Computed values

| Compound | Symmetry | Case | Functional | Remark | Principal ¹⁷O hyperfine value (smallest in size) [MHz] | Principal ¹⁷O hyperfine value (middle in size) [MHz] | Principal ¹⁷O hyperfine value (largest in size) [MHz] | Core-polarization part of the isotropic ¹⁷O hyperfine coupling [MHz] |
|---|---|---|---|---|---|---|---|---|
| monoclinic ZrO2 | P2_1/c, no. 14 | Ta–Ge complex (Ta_Zr–Ge_Zr), charge 0, spin 1/2, about C1 symmetry, nucleus: O with 3 Zr at 2.10 to 2.22 Å, 2.42 Å from the atom with the most spin | HSE | this charge is never the stable one | -30.3 | -30.3 | -56.6 | 6.71 |
| monoclinic HfO2 | P2_1/c, no. 14 | O–W complex (O_i–W_Hf), charge +1, spin 1/2, about C1 symmetry, nucleus: O with 1 O at 2.03 Å and 3 Hf at 2.09 to 2.19 Å, 2.03 Å from the atom with the most spin | HSE | this charge is never the stable one | 17.0 | 17.8 | -185 | 58.8 |
| ordered Hf0.5Zr0.5O2 | Pc, no. 7 | Ta–Ga complex (Ta_Hf–Ga_Hf), polar orthorhombic phase, Hf and Zr in alternate (001) planes, charge +1, spin 1/2, about C1 symmetry, nucleus: O with 2 Zr at 2.04 to 2.15 Å and 1 Hf at 2.14 Å, 2.83 Å from the atom with the most spin | HSE | a lower, rearranged state exists | -0.45 | -0.54 | -9.06 | 2.15 |
| α-Al2O3 | - | Cu–Ca complex (Cu_i–Ca_Al), charge +1, spin 1/2, about C1 symmetry, nucleus: O with 1 Cu at 1.86 Å, 3 Al at 1.87 to 2.08 Å and 1 Ca at 2.31 Å, 1.86 Å from the atom with the most spin | HSE | - | -17.9 | -18.1 | -76.7 | 15.3 |